DFT results

Compound	Space group	Case	Functional	Remark	Result
Zn4Hg4S7Se	P3m1	-4.5% [0001] uniaxial strain, lateral dimensions fixed	DFT-HSE06	doubtful: it includes the strain energy of another functional's geometry	strain energy per atom 6.592 meV atom⁻¹
ordered ZnSe0.5Te0.5	R3m	biaxially strained by -2.4% in the (0001) plane	DFT-PBEsol	-	strain energy per atom 12.24 meV atom⁻¹
ordered InSe0.75S0.25	P3m1	biaxially strained by +2% in the (0001) plane	SevenNet-0+D3(BJ) (machine-learned potential)	-	strain energy per atom 5.844 meV atom⁻¹; mean in-plane normal stress in the tension-positive convention 1.524 GPa
Sr2NaSiI	P4mm	uniaxially strained by -2% along [001]	DFT-PBEsol	-	strain energy per atom 1.614 meV atom⁻¹; uniaxial normal stress (compression negative) -0.564 GPa
MnFe2	C2/m	-1.5% uniaxial strain along [100]	MEAM (force field)	doubtful	strain energy per atom 0.956 meV atom⁻¹; uniaxial normal stress (compression negative) -1.609 GPa
Ga4PAs2Sb	Amm2	uniaxially strained by +1% along [010]	DFT-PBE	-	strain energy per atom 0.678 meV atom⁻¹; uniaxial normal stress (compression negative) 0.965 GPa
GaTe	-	2D sheet, biaxially strained in plane by +1.5%	PBE+D4	-	strain energy per atom 2.761 meV atom⁻¹; mean normal membrane stress (tension positive) 1.060 N/m
α-SnO	P4/nmm	-1.5% biaxial strain in the (001) plane	DFT-PBE	doubtful: it includes the strain energy of another functional's geometry	strain energy per atom 9.856 meV atom⁻¹
SnPb6Se7	I4/mmm	uniaxially strained by +1% along [001]	DFT-PBE	-	strain energy per atom 1.003 meV atom⁻¹; uniaxial normal stress (compression negative) 1.061 GPa
TaFeO4	P2_1/c	uniaxially strained by +1.2% along [100]	PET-OMat-S (machine-learned potential)	-	strain energy per atom 0.712 meV atom⁻¹; uniaxial normal stress (compression negative) 1.924 GPa
WZrLi2O6	R3	biaxially strained by -1.5% in the (0001) plane	MACE-MPA-0 (machine-learned potential)	-	strain energy per atom 3.429 meV atom⁻¹; mean in-plane normal stress in the tension-positive convention -3.288 GPa
Ti2HfCN2	P3m1	+3% uniaxial strain along [0001], other dimensions held	PET-OMAD-S (machine-learned potential)	-	strain energy per atom 11.98 meV atom⁻¹; uniaxial normal stress (compression negative) 12.32 GPa
HfZr3O8	P-42m	-1% biaxial strain in the (001) plane	DFT-PBEsol	-	strain energy per atom 4.339 meV atom⁻¹; mean in-plane normal stress in the tension-positive convention -5.972 GPa
SnTiSr2O6	I4/m	uniaxially strained by +1.6% along [100]	DFT-PBEsol	-	strain energy per atom 2.201 meV atom⁻¹; uniaxial normal stress (compression negative) 3.536 GPa
ordered GaTe0.25Se0.75	P3m1	uniaxially strained by +2.4% along [11-20]	SevenNet-l3i5+D3(BJ) (machine-learned potential)	-	strain energy per atom 2.228 meV atom⁻¹; uniaxial normal stress (compression negative) 1.123 GPa
Hg3S2Se	C2	-1% biaxial strain in the (001) plane	PBE+D3(BJ)	-	strain energy per atom 0.634 meV atom⁻¹; mean in-plane normal stress in the tension-positive convention -0.394 GPa